Calculated properties

calcium copper oxide (CaCuO2) (space group #123) by PBEsol+DMFT -> max. long-lived d moment (PM state) 0.219 μB, maximum instantaneous local moment of a d shell 0.789 μB
calcium manganese phosphide (Ca5MnP4) (space group #8) by PBEsol+DMFT (remark: not the ground state) -> max. long-lived d moment (PM state) 4.638 μB, maximum instantaneous local moment of a d shell 4.681 μB
FeSi-type RuGe by PBEsol+DMFT -> max. long-lived d moment (PM state) 0.085 μB, maximum instantaneous local moment of a d shell 1.468 μB
intermetallic MoPt6Pd (space group #123), substitutional Ga on the Pt site (Ga_Pt) (next to 4 Pd and 8 Pt), 1 out of 24 by PBEsol+DMFT -> max. long-lived d moment (PM state) 0.269 μB, maximum instantaneous local moment of a d shell 1.812 μB
TiMo3S4Se4 (space group #156), substitutional P on the S site (P_S) (site 1 of 4), 1 out of 16 by PBEsol+DMFT -> max. long-lived d moment (PM state) 0.063 μB, maximum instantaneous local moment of a d shell 1.749 μB
sodium niobium vanadium sulfide (Na2NbVS4) (space group #187), neutral missing S atom (Va_S) (6-fold site), 32 atoms/cell by PBEsol+DMFT -> max. long-lived d moment (PM state) 0.248 μB, maximum instantaneous local moment of a d shell 1.889 μB
iridium nickel oxide (IrNiO4) (space group #13), (001)-oriented surface, 5.0-Å-thick slab by PBEsol+DMFT -> max. long-lived d moment (PM state) 1.207 μB, maximum instantaneous local moment of a d shell 1.637 μB, mass enhancement m*/m 5.331
intermetallic Zr6Ru5Pd (space group #71) by PBEsol+DMFT -> max. long-lived d moment (PM state) 0.075 μB, maximum instantaneous local moment of a d shell 1.475 μB, mass enhancement m*/m 1.065